According to HSE06, Hg<sub>3</sub>Mo<sub>2</sub>O<sub>9</sub> (space group P2<sub>1</sub>/m, No. 11) has a computed E<sub>g</sub>^dir of 3.71 eV, a volumetric mass density of 5.22 g/cc and a decomposition energy ΔE<sub>d</sub> (compound minus competing phases) of 8 meV/atom.